Computed values

diamond-cubic Ge (Fd-3m), N on Ge's site next to N on Ge's site, in its lowest form at each charge / DD-r2SCAN / relaxation volume (charge 0) -37.9 Å³ / slope of the formation energy with tensile biaxial strain in the (001) plane (charge 0) 227 meV/% / slope of the formation energy with tensile strain under uniaxial stress along [110] (charge 0, minimum over orientations) 11 meV/% / slope of the formation energy with tensile strain under uniaxial stress along [110] (charge 0, maximum over orientations) 211 meV/%
cubic ruthenium aluminide (RuAl) (Pm$\bar{3}$m, #221), S on Al's site near Al on Ru's site / r²SCAN / relaxation volume (216-site supercell) 1.3 Å³ / distance from the defect atom to the nearest Ru atom 2.28 Å / Bader charge of the S defect atom -0.65 e
θ-Al2O3 (C2/m), interstitial Fe, in the lowest form on its migration path / HSE (remark: not checked against measurements) / relaxation volume (charge +1, Fermi level at the valence band top) 12.6 Å³ / relaxation volume (charge +1, Fermi level at the conduction band bottom) 19.9 Å³
wurtzite zinc oxide (P6$_3$mc, #186), Rh$_\text{Zn}$ defect, minimum-energy configuration at every charge state / HSE (remark: not checked against measurements) / relaxation volume (charge +1, Fermi level at the valence band top) 8.3 Å³ / relaxation volume (charge +1, Fermi level at the conduction band bottom) 10.9 Å³ / slope of the formation energy with tensile biaxial strain in the (001) plane (charge +1, Fermi level at the valence band top) -168 meV/% / slope of the formation energy with tensile strain under uniaxial stress along [100] (charge +1, Fermi level at the valence band top) -47 meV/%
cubic BAs (F-43m), interstitial C, in the lowest form on its migration path / r²SCAN (remark: not checked against measurements) / relaxation volume (charge 0) 12.9 Å³
rhombohedral perovskite lanthanum aluminate, Ti$_\text{Al}$ defect, minimum-energy configuration at every charge state / r²SCAN (remark: rough, as the host's stress is far from linear; not checked against measurements) / relaxation volume (charge 0) 8.6 Å³
diamond cubic Si (Fd-3m), Sb on Si's site next to Se on Si's site, in its lowest form at each charge / HSE / relaxation volume (charge 0) 14.5 Å³ / slope of the formation energy with tensile biaxial strain in the (001) plane (charge 0) -111 meV/% / slope of the formation energy with tensile strain under uniaxial stress along [110] (charge 0, minimum over orientations) -79 meV/% / slope of the formation energy with tensile strain under uniaxial stress along [110] (charge 0, maximum over orientations) -25 meV/%
HZO (HfZrO$_4$) (Pc, #7), nearest-neighbor Al$_\text{Zr}$–Ta$_\text{Hf}$ pair, chemically ordered alloy, most stable configuration at every charge state / HSE (remark: not checked against measurements) / relaxation volume (charge 0) -6.2 Å³ / slope of the formation energy with tensile biaxial strain in the (001) plane (charge 0) 111 meV/% / slope of the formation energy with tensile strain under uniaxial stress along [100] (charge 0) -19 meV/%
orthorhombic dinickel silicide (Ni$_2$Si) (Pnma, #62), nearest-neighbor O$_\text{i}$–v$_\text{Ni}$ pair, vacant Ni 4c position whose closest neighbor is Si, 2.32 Å away / r²SCAN / relaxation volume (192-site supercell) 4.5 Å³ / distance from the defect atom to the nearest Si atom 1.71 Å / distance from the O defect atom to the center of the vacant site 1.57 Å / Bader charge of the O defect atom -1.62 e
wurtzite GaN (P63mc), Mn on Ga's site next to interstitial Li, in its lowest form at each charge / r²SCAN (remark: not checked against measurements) / relaxation volume (charge +1, Fermi level at the valence band top) 6.4 Å³ / relaxation volume (charge +1, Fermi level at the conduction band bottom) 12.1 Å³ / slope of the formation energy with tensile biaxial strain in the (001) plane (charge +1, Fermi level at the valence band top) -147 meV/% / slope of the formation energy with tensile strain under uniaxial stress along [100] (charge +1, Fermi level at the valence band top, minimum over orientations) -88 meV/% / slope of the formation energy with tensile strain under uniaxial stress along [100] (charge +1, Fermi level at the valence band top, maximum over orientations) -20 meV/%
cubic magnesium oxide (MgO) (Fm$\bar{3}$m, #225), nearest-neighbor Ti$_\text{Mg}$–v$_\text{O}$ pair, minimum-energy configuration at every charge state / r²SCAN (remark: not checked against measurements) / relaxation volume (charge 0) 4.4 Å³
cubic cuprous oxide (Cu$_2$O) (Pn$\bar{3}$m, #224), S$_\text{i}$ defect, at the global minimum of its migration energy profile / HSE (remark: a rival form or path lies close; depends on the cell's size; not checked against measurements) / relaxation volume (charge 0) 21.3 Å³
cubic Al$_3$Lu (Pm$\bar{3}$m, #221), one excess Lu atom, having replaced one Al by kick-out, that Al pushed off its site / r²SCAN (remark: another form may be the real one) / relaxation volume (216-site supercell) 41.0 Å³ / distance from the defect atom to the nearest Al atom 2.94 Å
α-quartz silica (P3$_2$21, #154), nearest-neighbor C$_\text{Si}$–N$_\text{O}$ pair, minimum-energy configuration at every charge state / r²SCAN (remark: not checked against measurements) / relaxation volume (charge -1, Fermi level at the valence band top) -21.3 Å³ / relaxation volume (charge -1, Fermi level at the conduction band bottom) -36.2 Å³ / slope of the formation energy with tensile biaxial strain in the (001) plane (charge -1, Fermi level at the valence band top) 77 meV/% / slope of the formation energy with tensile strain under uniaxial stress along [100] (charge -1, Fermi level at the valence band top, minimum over orientations) 5 meV/% / slope of the formation energy with tensile strain under uniaxial stress along [100] (charge -1, Fermi level at the valence band top, maximum over orientations) 48 meV/%
zinc-blende gallium arsenide, nearest-neighbor Mg$_\text{Ga}$–v$_\text{As}$ pair, minimum-energy configuration at every charge state / r²SCAN (remark: the spin is unsure) / relaxation volume (charge -2, Fermi level at the valence band top) -19.9 Å³ / relaxation volume (charge -2, Fermi level at the conduction band bottom) -55.3 Å³ / slope of the formation energy with tensile biaxial strain in the (001) plane (charge -2, Fermi level at the valence band top, minimum over orientations) 38 meV/% / slope of the formation energy with tensile biaxial strain in the (001) plane (charge -2, Fermi level at the valence band top, maximum over orientations) 232 meV/% / slope of the formation energy with tensile strain under uniaxial stress along [110] (charge -2, Fermi level at the valence band top, minimum over orientations) -13 meV/% / slope of the formation energy with tensile strain under uniaxial stress along [110] (charge -2, Fermi level at the valence band top, maximum over orientations) 136 meV/%
tetragonal tungsten disilicide (WSi$_2$) (I4/mmm, #139), N$_\text{i}$ diffusion, highest TS for 2D diffusion in the (001) plane, N coordination: 2 Si + 2 W / r²SCAN (remark: rough, from a coarse k-mesh) / relaxation volume 12.2 Å³
C (Fd-3m), Al on C's site next to Si on C's site, in its lowest form at each charge / DD-r2SCAN / relaxation volume (charge +1, Fermi level at the valence band top) 15.1 Å³ / relaxation volume (charge +1, Fermi level at the conduction band bottom) 16.0 Å³ / slope of the formation energy with tensile biaxial strain in the (001) plane (charge +1, Fermi level at the valence band top) -791 meV/% / slope of the formation energy with tensile strain under uniaxial stress along [110] (charge +1, Fermi level at the valence band top, minimum over orientations) -544 meV/% / slope of the formation energy with tensile strain under uniaxial stress along [110] (charge +1, Fermi level at the valence band top, maximum over orientations) -239 meV/%
bixbyite indium oxide, nearest-neighbor C$_\text{O}$–Ga$_\text{In}$ pair, minimum-energy configuration at every charge state / r²SCAN (remark: not checked against measurements) / relaxation volume (charge +4, Fermi level at the valence band top) 17.6 Å³ / relaxation volume (charge +4, Fermi level at the conduction band bottom) 39.2 Å³ / slope of the formation energy with tensile biaxial strain in the (001) plane (charge +4, Fermi level at the valence band top, minimum over orientations) -253 meV/% / slope of the formation energy with tensile biaxial strain in the (001) plane (charge +4, Fermi level at the valence band top, maximum over orientations) -63 meV/% / slope of the formation energy with tensile strain under uniaxial stress along [110] (charge +4, Fermi level at the valence band top, minimum over orientations) -116 meV/% / slope of the formation energy with tensile strain under uniaxial stress along [110] (charge +4, Fermi level at the valence band top, maximum over orientations) 9 meV/%
monoclinic ZrO2 (P21/c), Si on Zr's site next to Ta on Zr's site, in its lowest form at each charge / HSE (remark: not checked against measurements) / relaxation volume (charge +1, Fermi level at the valence band top) -5.4 Å³ / relaxation volume (charge +1, Fermi level at the conduction band bottom) -5.9 Å³ / slope of the formation energy with tensile biaxial strain in the (001) plane (charge +1, Fermi level at the valence band top) 161 meV/% / slope of the formation energy with tensile strain under uniaxial stress along [100] (charge +1, Fermi level at the valence band top) 27 meV/%
monoclinic HfO2 (P21/c), Sr on Hf's site next to Ta on Hf's site, in its lowest form at each charge / DD-r2SCAN (remark: not checked against measurements) / relaxation volume (charge -2, Fermi level at the valence band top) 13.2 Å³ / relaxation volume (charge -2, Fermi level at the conduction band bottom) 10.7 Å³
3C-gallium phosphide, nearest-neighbor As$_\text{P}$–v$_\text{P}$ pair, at the global minimum of its migration energy profile / GGA-PBEsol (remark: a rival form or path lies close; not checked against measurements) / relaxation volume (charge -1, Fermi level at the valence band top) -18.2 Å³ / relaxation volume (charge -1, Fermi level at the conduction band bottom) -14.8 Å³
4H-silicon carbide, nearest-neighbor Mg$_\text{Si}$–F$_\text{i}$ pair, minimum-energy configuration at every charge state / DD-r2SCAN (remark: the spin is unsure; not checked against measurements) / relaxation volume (charge +1, Fermi level at the valence band top) 15.0 Å³ / relaxation volume (charge +1, Fermi level at the conduction band bottom) 15.5 Å³ / slope of the formation energy with tensile biaxial strain in the (001) plane (charge +1, Fermi level at the valence band top) -343 meV/% / slope of the formation energy with tensile strain under uniaxial stress along [100] (charge +1, Fermi level at the valence band top, minimum over orientations) -137 meV/% / slope of the formation energy with tensile strain under uniaxial stress along [100] (charge +1, Fermi level at the valence band top, maximum over orientations) -137 meV/%
Ti2AlN (P63/mmc), C trapped at a vacancy of N, C next to 6 Ti / r²SCAN (remark: rough, from a coarse k-mesh) / relaxation volume 2.3 Å³
tetragonal zirconium silicate (ZrSiO$_4$) (I4$_1$/amd, #141), nearest-neighbor Al$_\text{Si}$–H$_\text{i}$ pair, minimum-energy configuration at every charge state / DD-r2SCAN (remark: not checked against measurements) / relaxation volume (charge 0) 5.5 Å³ / slope of the formation energy with tensile biaxial strain in the (001) plane (charge 0) -63 meV/% / slope of the formation energy with tensile strain under uniaxial stress along [100] (charge 0, minimum over orientations) -62 meV/% / slope of the formation energy with tensile strain under uniaxial stress along [100] (charge 0, maximum over orientations) 2 meV/%
tetragonal hafnium silicate (HfSiO$_4$) (I4$_1$/amd, #141), nearest-neighbor B$_\text{Si}$–F$_\text{O}$ pair, minimum-energy configuration at every charge state / HSE (remark: the pair may not be bound; not checked against measurements) / relaxation volume (charge -2, Fermi level at the valence band top) 0.7 Å³ / relaxation volume (charge -2, Fermi level at the conduction band bottom) -7.1 Å³ / slope of the formation energy with tensile biaxial strain in the (001) plane (charge -2, Fermi level at the valence band top) 55 meV/% / slope of the formation energy with tensile strain under uniaxial stress along [100] (charge -2, Fermi level at the valence band top, minimum over orientations) 6 meV/% / slope of the formation energy with tensile strain under uniaxial stress along [100] (charge -2, Fermi level at the valence band top, maximum over orientations) 47 meV/%
zinc-blende ZnS (F-43m), interstitial Be, in the lowest form on its migration path / GGA-PBEsol (remark: not checked against measurements) / relaxation volume (charge +2, Fermi level at the valence band top) 17.2 Å³ / relaxation volume (charge +2, Fermi level at the conduction band bottom) 34.6 Å³
cubic vanadium (V) (Im$\bar{3}$m, #229), bound vacancy–boron pair, B in 14-fold V coordination / r²SCAN (remark: run without spin, though r2SCAN would give the crystal moments; rough, from a coarse k-mesh) / relaxation volume -8.0 Å³
Nb (Im-3m), Ti on Nb's site next to a vacancy of Nb, in the lowest form on its migration path / r²SCAN (remark: a rival form or path lies close; the same calculation in PBEsol missed its lab check) / relaxation volume -8.8 Å³
sinoite (disilicon dinitride oxide), nearest-neighbor B$_\text{Si}$–v$_\text{N}$ pair, minimum-energy configuration at every charge state / DD-r2SCAN (remark: not checked against measurements) / relaxation volume (charge 0) -10.8 Å³ / slope of the formation energy with tensile biaxial strain in the (001) plane (charge 0) 115 meV/% / slope of the formation energy with tensile strain under uniaxial stress along [100] (charge 0) 49 meV/%
beta-silicon nitride, nearest-neighbor Hf$_\text{Si}$–Si$_\text{N}$ pair, minimum-energy configuration at every charge state / r²SCAN (remark: not checked against measurements) / relaxation volume (charge 0) 14.4 Å³
cubic tungsten (W) (Pm$\bar{3}$n, #223), C$_\text{i}$ diffusion, rate-limiting transition state for 3D diffusion, C adjacent to 5 W / r²SCAN (remark: rough, from a coarse k-mesh) / relaxation volume 8.1 Å³
hexagonal tantalum nitride (TaN) (P$\bar{6}$2m, #189), Ar$_\text{i}$ diffusion, on the way Ar takes a site of N and pushes that atom out, at the highest saddle for diffusion along [001], Ar next to 4 Ta and 2 N, host Ta/N displaced off the lattice sites / r²SCAN (remark: rough, from a coarse k-mesh) / relaxation volume 21.9 Å³